First-principles data

GeS<sub>2</sub> (amorphous), reaction Ge-S + NH3 → Ge-NH2 + H-S of one molecule with one Ge-S bond, in the activated complex for reaction at Ge in 4-fold S coordination, cleaving a typical 2.21 Å bond to S that links 2 Ge at an angle of 99° by r2SCAN+rVV10 (remark: a learned potential made the glass) → imaginary frequency (rest of the glass fixed) 716 cm⁻¹, distance between the attacked Ge and the leaving S 2.44 Å, distance between the attacked Ge and the N of the molecule 1.96 Å, interatomic distance between the reacting molecule's N and the migrating H 1.65 Å, leaving S–transferred H separation 1.46 Å